CaIrGa4 (Pmma), (001) surface, 13.8 Å film by HSE06 -> calculated band-gap energy 0.00 eV
SnWMoS6 (Cm, #8) by MACE-MPA-0+D3(BJ) (machine-learned potential) -> lowest optical phonon frequency at Γ (imaginary shown as negative) 44.35 cm-1